Simulation summary

[SevenNet-0 (machine-learned potential)] (1 1 1)-oriented γ′-Co₃Ta surface, 6.2 Å thick film: surface energy = 2.11 J/m2
[r2SCAN+SOC] orthorhombic VPtNi intermetallic (Imm2), (0 1 0) surface plane, 5.5 Å thick film (remark: doubtful: it includes the strain energy of another functional's geometry): surface energy = 3.02 J/m2
[GGA-PBEsol] corundum-type In2O3 (R-3c), (0001) surface, 4.8 Å film: surface energy = 1.25 J/m2
[PET-OMat-S (machine-learned potential)] tetragonal zirconium hafnium oxide (ZrHfO₄) (I4̄m2), (1 0 0) surface plane, 6.0 Å thick film: surface energy = 0.96 J/m2
[PBE+D3] (1 0 0)-oriented Cu3Ti-type SnCu₃ surface, 6.3 Å thick film (remark: doubtful: it includes the strain energy of another functional's geometry): surface energy = 1.39 J/m2
[WC] orthorhombic zirconium titanium silicide (ZrTiSi₂) (Pmn2₁), (1 0 0) surface plane, 3.7 Å thick film (remark: doubtful: it includes the strain energy of another functional's geometry): surface energy = 2.10 J/m2
[GGA-PBE] tetragonal yttrium palladium antimonide (YPd₂Sb₂) (P4/nmm), (1 0 0) surface plane, 6.7 Å thick film: surface energy = 0.70 J/m2
[r2SCAN meta-GGA] NiWO4 (P2/c), (001) surface, 7.4 Å film (remark: doubtful: it includes the strain energy of another functional's geometry): surface energy = 1.46 J/m2